DFT results

O-covered Ag(100) at a coverage of 3.0 O atoms/nm², starting from the clean surface, reaction 1/2 O2(g) → O(surface), simulation cell with a 1.33 nm² cross-section parallel to the surface
functional: r2SCAN+rVV10
remark: this method missed its lab check
mean differential reaction energy over the range from zero to this coverage: -1.03 eV
mean energy change of the reaction on going from 0.8 nm⁻² to this coverage: -1.04 eV

GaN(10-10):NH$_2$,H (one NH$_2$ per top Ga, one H per top N) with 2.0 NH$_2$ nm⁻² → Br, reaction NH2(surface) + 1/2 Br2(g) → Br(surface) + 1/2 N2(g) + H2(g), simulation cell with a 0.99 nm² cross-section parallel to the surface
functional: RPBE//r2SCAN+rVV10
remark: not checked against measurements
mean differential reaction energy over the range from zero to this coverage: -0.75 eV